Calculated properties

DFT (r2SCAN) gives Sc4Sb2PSe (space group P2/m) an energy of formation of -1.4 eV/atom.

DFT (r2SCAN) gives monoclinic CaPdGe3 (space group #10) an energy of formation of -0.5 eV/atom.

DFT (r2SCAN) gives monoclinic Na4Yb2GeP4 (space group #9) an energy of formation of -0.8 eV/atom.

r2SCAN+U predicts that orthorhombic K3Cu2MgF9 (space group #47) has an energy of formation of -2.8 eV/atom.

DFT (r2SCAN) predicts that triclinic Dy2Si2O7 (space group #2) has an energy of formation of -3.5 eV/atom.

r2SCAN+rVV10 predicts that monoclinic Rb2Pu2TiSe6 (space group #12) has an energy of formation of -1.6 eV/atom.

DFT (r2SCAN) gives monoclinic Y4Fe2InGe4 (space group #12) an energy of formation of -0.7 eV/atom.

r2SCAN+rVV10 gives monoclinic C5H12ClN3O2 (space group #4) an energy of formation of -0.5 eV/atom.

r2SCAN+rVV10 predicts that monoclinic Cs2Bi8Se13 (space group #11) has an energy of formation of -0.6 eV/atom.

DFT (r2SCAN) gives rhombohedral BaZnGa2 (space group #166) an energy of formation of -0.4 eV/atom.

DFT (r2SCAN) predicts that RuIrZn (space group I4mm) has an energy of formation of -0.1 eV/atom.

DFT (r2SCAN) gives tetragonal SrAu4Ge3 (space group #123) an energy of formation of -0.3 eV/atom.

r2SCAN+U+rVV10 gives monoclinic Rb2Cu3NpF12 (space group #5) an energy of formation of -2.7 eV/atom.

DFT (r2SCAN) predicts that monoclinic Sr2Ti4O9F2 (space group #12) has an energy of formation of -3.5 eV/atom.

DFT (r2SCAN) predicts that monoclinic TlZnPO4 (space group #4) has an energy of formation of -2.0 eV/atom.

r2SCAN+rVV10 gives monoclinic K2PaNpS4 (space group #10) an energy of formation of -1.8 eV/atom.